Simulation summary

Ta5Sn (Cmmm) by PBEsol => density of states within about 0.2 eV of the Fermi level 0.718 states/eV per atom, shear modulus (Hill average) 67.00 GPa, Young's modulus (Hill average) 180.4 GPa, Poisson's ratio (Hill average) 0.346, longitudinal speed of sound in a polycrystal 4.267 km/s, transverse speed of sound in a polycrystal 2.068 km/s
Sc$_2$PdAg(110) surface (Fm$\bar{3}$m), 4.7-Å-thick slab by r²SCAN+rVV10+SOC => density of states within about 0.2 eV of the Fermi level 0.929 states/eV per atom
Ti$_3$Mo$_3$Al$_2$(10$\bar{1}$0) surface (R32), 4.1-Å-thick slab by r2SCAN => density of states within about 0.2 eV of the Fermi level 0.890 states/eV per atom
Y$_3$RhNi(010) surface (P2$_1$/m), 3.9-Å-thick slab by HSE06 => density of states within about 0.2 eV of the Fermi level 0.527 states/eV per atom
Zr2Sn (Pnma), (001) surface, 18.2 Å film by HSE06 => density of states within about 0.2 eV of the Fermi level 0.595 states/eV per atom
Cu$_2$MoCl$_6$ (R3) by vdW-DF2 => density of states within about 0.2 eV of the Fermi level 0.522 states/eV per atom, spin polarisation near the Fermi level 100 %, largest spin moment on one atom 1.711 μB
hexagonal close-packed Sn(11$\bar{2}$0) surface, 10.1-Å-thick slab by HSE06 (remark: doubtful) => density of states within about 0.2 eV of the Fermi level 0.507 states/eV per atom
MoRuGe, (11-20) film, about 8 Å thick (on the ordered crystal's own axes), with W for the outermost Ru by HSE06 => density of states within about 0.2 eV of the Fermi level 0.445 states/eV per atom
FePt4Pd4 (I4/mmm) by r2SCAN => density of states within about 0.2 eV of the Fermi level 0.765 states/eV per atom, spin polarisation near the Fermi level -22.23 %, largest spin moment on one atom 3.567 μB
TaH2 (Fm-3m), (111) surface, 20.8 Å film by LDA => density of states within about 0.2 eV of the Fermi level 0.323 states/eV per atom
Zr$_4$TaN$_4$(001) surface (I4/m), 9.2-Å-thick slab by HISS => density of states within about 0.2 eV of the Fermi level 0.215 states/eV per atom
Ca$_5$LaN$_4$(010) surface (C2/m), 5.4-Å-thick slab by r²SCAN+SOC => density of states within about 0.2 eV of the Fermi level 0.297 states/eV per atom
MnNi$_2$Al$_3$, (110) film, ~8 Å thick, outermost Al replaced by Zn by PBEsol => density of states within about 0.2 eV of the Fermi level 0.685 states/eV per atom, largest spin moment on one atom 3.279 μB
Y3Ag2Al (P-3m1) by r²SCAN+SOC => density of states within about 0.2 eV of the Fermi level 0.673 states/eV per atom
Ag$_2$CuIn$_4$(001) surface (C2/m), 16.2-Å-thick slab by HSE06 => density of states within about 0.2 eV of the Fermi level 0.383 states/eV per atom
CrIr$_5$(010) surface (Cmmm), 22.7-Å-thick slab by HSE06 => density of states within about 0.2 eV of the Fermi level 0.591 states/eV per atom, spin polarisation near the Fermi level 24.85 %, largest spin moment on one atom 2.813 μB